Computed values

| compound | symmetry | system | theory | remark | surface energy [J/m2] | lab value |
|---|---|---|---|---|---|---|
| InAlO3(001) surface | No. 12 | 17.6 Å thick film | PBE | - | 1.38 | - |
| GaAlN2(100) surface | No. 31 | 6.3 Å thick film | PET-OMat-S (machine-learned potential) | - | 1.93 | - |
| PdPt3 | Pm-3m | (111) surface, 4.6 Å film | PET-OMat-S (machine-learned potential) | - | 1.53 | - |
| LiAgF4(001) surface | No. 14 | 12.1 Å thick film | rev-vdW-DF2 | doubtful: it includes the strain energy of another functional's geometry | 0.31 | - |
| trirutile iron tellurate(001) surface | - | 13.4 Å thick film | PBE+U | not the ground state; doubtful: it includes the strain energy of another functional's geometry | 1.40 | - |
| O3-NaRhO2(11-20) surface | - | 7.8 Å thick film | SevenNet-0+D3(BJ) (machine-learned potential) | - | 1.49 | - |
| Pb3Se2Te(010) surface | No. 12 | 13.4 Å thick film | r2SCAN | doubtful: it includes the strain energy of another functional's geometry | 0.33 | - |
| HfMoN2 | P-6m2 | (11-20) surface, 4.4 Å film | PBE | doubtful: it includes the strain energy of another functional's geometry | 2.38 | - |
| pyrite copper disulfide(001) surface | - | 8.6 Å thick film | r²SCAN+D3(BJ) | doubtful: it includes the strain energy of another functional's geometry | 0.48 | - |
| Fe2CoNi(110) surface | No. 123 | 4.1 Å thick film | MEAM (force field) | - | 1.95 | - |
| B2 TiZn(110) surface | No. 221 | 6.6 Å thick film | MACE-MPA-0 (machine-learned potential) | - | 1.73 | - |
| TiW(010) surface | No. 65 | 4.5 Å thick film | PBE | doubtful: it includes the strain energy of another functional's geometry | 2.68 | - |
| Cu2Sb-type manganese aluminum germanide(100) surface | - | 9.7 Å thick film | MACE-MPA-0 (machine-learned potential) | - | 1.42 | - |
| WMo2(110) surface | No. 139 | 4.4 Å thick film | PBEsol | - | 3.15 | - |
| LiLaBi2(100) surface | No. 129 | 6.8 Å thick film | PBEsol | - | 0.96 | - |
| In4AlP2As3(11-20) surface | No. 160 | 4.2 Å thick film | r2SCAN | doubtful: it includes the strain energy of another functional's geometry | 0.50 | - |
| WGe | P213 | (001) surface, 7.5 Å film | PBEsol | doubtful: it includes the strain energy of another functional's geometry | 1.97 | - |
| zinc-blende gallium bismuthide(110) surface | - | 6.8 Å thick film | WC | - | 0.44 | - |
| SOD-magnesium oxide(001) surface | - | 6.6 Å thick film | MACE-MPA-0 (machine-learned potential) | - | 2.10 | MgO (rock-salt, Fm-3m): surface energy 1.2 J/m² ((001) face) |
| Ga2PAs(100) surface | No. 31 | 5.9 Å thick film | PBE | - | 0.68 | - |
| silver(III) oxide(010) surface | No. 43 | 6.5 Å thick film | SevenNet-l3i5 (machine-learned potential) | - | 0.83 | - |
| cubic palladium diselenide(001) surface | - | 6.3 Å thick film | r2SCAN | doubtful: it includes the strain energy of another functional's geometry | 0.26 | - |
| magnesium germanium nitride(11-20) surface | No. 160 | 4.8 Å thick film | PBEsol | - | 1.42 | - |
| InGa2Sb3 | P3m1 | (11-20) surface, 4.4 Å film | revPBE+D3 | doubtful: it includes the strain energy of another functional's geometry | 0.53 | - |
| Sr2Bi | I4/mmm | (100) surface, 10.1 Å film | PET-OMat-S (machine-learned potential) | - | 0.35 | - |
| t-hafnium oxide(100) surface | - | 5.4 Å thick film | PBEsol | doubtful: it includes the strain energy of another functional's geometry | 1.96 | - |
| ScAlN2(010) surface | No. 12 | 7.6 Å thick film | PBEsol | - | 2.98 | - |
| ZrTiN2(11-20) surface | No. 166 | 7.8 Å thick film | PET-MAD-S 1.6 (machine-learned potential) | - | 2.89 | - |
| TiPd2Zn | P4/mmm | (110) surface, 4.6 Å film | PBEsol | - | 1.38 | - |
| B2 AuMg(110) surface | No. 221 | 18.4 Å thick film | PBEsol | - | 0.97 | - |
| aluminum monoxycarbide(11-20) surface | No. 160 | 9.7 Å thick film | PBEsol | - | 1.44 | - |
| FeCo2(0001) surface | No. 164 | 18.2 Å thick film | MEAM (force field) | - | 1.91 | - |